Calculated properties

DFT (r2SCAN) run on HfTaB4 (R-3m) finished: formation energy = -0.88 eV per atom
DFT (r2SCAN) run on IrY3 (Pnma, No. 62) finished: formation energy = -0.60 eV per atom
DFT (r2SCAN) run on Hf9Si8N16 (P31m, No. 157), NSP calculation finished: formation energy = -1.40 eV per atom
r²SCANh run on Ag3PbZn2O6 (C2/m) finished: formation energy = -0.80 eV per atom
r²SCAN+U run on SrMn2O8 (Fddd) finished: formation energy = -1.43 eV per atom
DFT (r2SCAN) run on Ga2Cu6Sc2Ba3O5 (Pmm2, No. 25) finished: formation energy = -1.78 eV per atom
DFT (r2SCAN) run on Ru15La4SbAs45Te3 (R3, No. 146) finished: formation energy = -0.50 eV per atom
DFT (r2SCAN) run on AlMg14CuO16 (Pmmm, No. 47) finished: formation energy = -2.83 eV per atom
r²SCAN+rVV10 run on Al13AsP10Se3 (P3) finished: formation energy = -0.75 eV per atom
DFT (PBEsol) run on Be2Ni3 (R-3m, No. 166) finished: formation energy = -0.36 eV per atom
r²SCAN+rVV10 run on KZr6AlSi9Te2 (P-4m2) finished: formation energy = -0.79 eV per atom
DFT (r2SCAN) run on La3GeSe2 (Immm, No. 71) finished: formation energy = -1.92 eV per atom
DFT (r2SCAN) run on HgAg2GeS4 (I-42m, No. 121) finished: formation energy = -0.29 eV per atom
DFT (r2SCAN) run on Ni2Y (P6/mmm, No. 191) finished: formation energy = -0.34 eV per atom
DFT (r2SCAN) run on La2NF (R-3m, No. 166) finished: formation energy = -2.28 eV per atom
optB86b-vdW run on LiNaTe (Pnma, No. 62) finished: formation energy = -1.03 eV per atom
r²SCAN+rVV10 run on CuRb2P (Cmcm, No. 63) finished: formation energy = -0.40 eV per atom
DFT (r2SCAN) run on LaNi2Zn3 (P6/mmm) finished: formation energy = -0.35 eV per atom
hybrid DFT (HSE06) run on LiSrP (P63/mmc) finished: formation energy = -1.09 eV per atom
DFT (r2SCAN) run on γ-Nb4N3 finished: formation energy = -1.14 eV per atom
r²SCAN+rVV10 run on Th4O7 (Fd-3m, No. 227) finished: formation energy = -3.99 eV per atom
DFT (r2SCAN) run on W2YTlO8 (I-4, No. 82) finished: formation energy = -2.48 eV per atom
DFT (r2SCAN) run on AlHg2Ir4Mg2 (I4/mmm, No. 139), NSP calculation finished: formation energy = -0.24 eV per atom
DFT (r2SCAN) run on Hf2BeGe3Se (P4/nmm) finished: formation energy = -0.65 eV per atom
r²SCAN+rVV10 run on K3RbTe4 (Pmm2, No. 25) finished: formation energy = -0.95 eV per atom
r²SCAN+rVV10 run on CdHg4Te5 (P3m1, No. 156) finished: formation energy = -0.22 eV per atom
DFT (r2SCAN) run on Ir2Sc5O12 (C2/m, No. 12) finished: formation energy = -2.74 eV per atom
r²SCAN+rVV10 run on HgV2O6 (C2/m) finished: formation energy = -2.09 eV per atom
hybrid DFT (HSE06) run on InCuBa2S4 (I-4, No. 82) finished: formation energy = -1.39 eV per atom
DFT (PBEsol) run on AlGa7Zn2Ir4Co6 (C2/m, No. 12) finished: formation energy = -0.36 eV per atom
DFT (r2SCAN) run on Zr4Au2C3 (P4/mmm) finished: formation energy = -0.72 eV per atom
DFT (r2SCAN) run on BeCu7Sc4 (P-3m1, No. 164) finished: formation energy = -0.23 eV per atom